DFT results

crystal & space group & case & functional & specific surface energy [J m⁻²] \\
\hline
Co₂PdO₄ & P-3m1 & (0001)-oriented surface & r2SCAN & 0.06 \\
Li₃Sn₇Te₁₀ & P4/mmm & (001)-oriented surface & r2SCAN & 0.19 \\
LiAl₃ & I4/mmm & (114)-oriented surface & r2SCAN & 0.86 \\
NbCoSi & F-43m & (110)-oriented surface, NM calculation & r2SCAN & 2.85 \\
TaPd₃ & P6₃/mmc & (20-21)-oriented surface & LDA & 2.41 \\
CuHg₂InS₄ & Pmn2₁ & (110)-oriented surface & r2SCAN & 0.23 \\
InSn₂Te₂Br & P2₁/m & (101)-oriented surface & r2SCAN+rVV10 & 0.31 \\
MoCo₂Zn & Fm-3m & (110)-oriented surface & r2SCAN & 2.54 \\
CuAl3PN5 & I-42m & (102) surface & r2SCAN+rVV10 & 3.47 \\
Ca₇BeZn₁₆Sb₁₆ & P3m1 & (10-11)-oriented surface & r2SCAN & 0.32 \\
Zn2Be3Te5 & P21 & (10-1) surface & r2SCAN & 0.34 \\
Sn₂Te₃ & R-3m & (0001)-oriented surface & r2SCAN & 0.06 \\
Ba₂Pd₃PtTl₂In₂ & P-4m2 & (100)-oriented surface & r2SCAN & 0.69 \\
Co₃NiPt₅ & I4mm & (001)-oriented surface & r2SCAN & 1.64 \\
D03 Ta₃W & - & (110)-oriented surface & r2SCAN & 2.79 \\
Ba₄Pt₆O₁₉ & I23 & (110)-oriented surface & r2SCAN & 1.26 \\